Within PET-OMat-S+D3(BJ) (machine-learned potential), BaSrZnBi₂ in Cmc2₁ is found to have a mean atomic volume of 34.6 Å³ per atom. Within HSE06, CoNi3Pt4 in P1 is found to have a computed band-gap energy of 0.00 eV.